First-principles data

At the HISS level, interstitial H near the interface of amorphous Y2O3 on amorphous SiO2 (3.9 Å into the amorphous SiO2 from interface 1, bonded to 1 O at charge +1, bonded to 1 Si at charge -1) (remark: one site in one model; a metastable level in HSE06; its depth differs with its charge; the same calculation in HSE06 missed its lab check) shows a 0/-1 CTL referenced to the VBM of amorphous Y2O3 of 2.78 eV.